Computed values

At the HSE level, Zn replacing Hf near the interface of an amorphous HfO2 layer on amorphous InGa3Zn2O8 (1.7 Å into the amorphous HfO2 from interface 1, at a site bonded to 6 O) (remark: one site in one model; this method missed its lab check) shows an a_iso (17O, atom with the most spin, q = -1) of -47.6 MHz.

At the transition-state theory on r²SCAN-D4//PBE0-D3(BJ) with Lindemann falloff level, the gas-phase reaction CH2CHNCCH2 → CH2CNH + C2H2 (remark: the same calculation in ωB97M-V missed its lab check on main-group rates) shows a log10 of the rate constant in s⁻¹ at 300 °C in 100 Pa of N2 of -16.2.

At the LC-ωPBE-D3(BJ)/SMD//B3LYP-D4 level, aq. ClO⁻ oxidation of GeH(OH)2-SiH3 (Ge-Si bond, cluster model for SiGe) (3 further explicit waters, etchant at 1 mol/L, multistep oxidation) (remark: this method missed its lab check; the change with temperature is unreliable; only the oxidant's O transfer was searched, and its Cl transfer may be much faster; ωB97M-V's barriers for Ge and SiGe are far above those from measured etch rates) shows a log10 of the per-bond transition state theory rate in s⁻¹ at 80 °C in 1 M etchant of -0.1.

According to r²SCAN+rVV10 on rescaled rev-vdW-DF2 geometries, O absorbed interstitially just under the (10-11) surface of Ru (the most weakly bound atom of an adsorbed layer of 4.5 O atoms/nm² (3 per cell), with the others left on the surface, most stable site 2.15 to 4.3 Å deep) (remark: the same calculation in rev-vdW-DF2 missed its lab check on pure metals) has a relative energy vs. surface O of 3.90 eV.

At the ωB97M-V/SMD//B3LYP-D4 level, the aqueous cleavage of the Si-N bond of the silicon oxynitride cluster model Si(OSiH3)2(NH2)-NHSiH3 by two HF (3 further explicit waters, etchant at 1 mol/L, its parts already together, associative path) (remark: this method missed its lab check) shows an electronic energy change on forming the reactant complex from the isolated reactants of -62.3 kJ mol⁻¹, an electronic energy of the first saddle point (Si–F bond making with H transfer) relative to the separated-reactant asymptote of -62.2 kJ mol⁻¹, a ΔE_el (separated reactants → INT1 adduct) of -121.0 kJ mol⁻¹, an electronic energy of the second transition state (2 hydrogen transfers) with respect to the isolated reactants of -84.8 kJ mol⁻¹, an electronic energy of the second reaction intermediate (adduct) measured from the reactants at infinite separation of -103.6 kJ mol⁻¹ and an electronic energy of the third transition state (formation of the Si–F bond) with respect to the isolated reactants of -104.7 kJ mol⁻¹.

According to DD-r²SCAN, Si on Hf's site in HfSiO4 (I41/amd) (net spin 1 μB at charge -1 and 0 μB at charge -2) (remark: such values missed their lab check) has an E_em^vert (e⁻ capture, initial q = -1) of 0.59 eV, a vertical absorption energy for exciting an electron from the defect at charge -2 to the conduction band of 3.82 eV, a vertical optical emission energy, defect to valence band, charge -2 before capture of 4.76 eV and a vertical excitation energy from the VBM to the defect level, initial charge state -1 of 8.00 eV.

At the ωB97M-V/SMD//B3LYP-D4 level, In–N bond cleavage in InF2(H2O)-NHIn(OH)2(H2O) (a cluster model of InN) by HF together with H3O⁺ in aqueous solution (3 further explicit waters, etchant at 1 mol/L, its parts already together, a path on which the metal first binds the new group) (remark: this method missed its lab check; includes the metal's uptake of water; the metal may hold too few waters; forms with a further bridge, which can be much lower, were left out) shows a ΔG(separated reactants → reactant complex) at 25 °C of -125.8 kJ mol⁻¹, a relative Gibbs energy of TS1 (In-F formation, 25 °C, separated reactants taken as zero) of -101.7 kJ mol⁻¹, a G_rel of the intermediate after coordination of a new non-water ligand to the metal and before bond cleavage (25 °C, reference: separated reactants) of -142.8 kJ mol⁻¹, a ΔG‡ of TS2 (In–N scission with 2 H transfers, 25 °C) measured from the separated reactants of -58.6 kJ mol⁻¹ and a Gibbs free energy of the product complex relative to the separated reactants at 25 °C of -157.3 kJ mol⁻¹.

At the r²SCAN on r²SCAN+rVV10 geometries level, a C atom (in C2H6Al; bonded to 3 H and Al) of reacted AlHMe2 (split into C2H6Al (on Si and Ti) and H (on Si and Ti)) on clean C54-TiSi2(001) (coverage 0.64 per nm²) (remark: the thin slab distorts; the surface is metastable, as it has a lower form; other products may be lower) shows a C Bader charge (ground state) of -0.73 e, a net Bader charge of the core-ionized carbon atom, core-hole charge included of -1.36 e and a core-hole-induced increase in the adsorbate's Bader electron count (overestimates CT) of 0.43.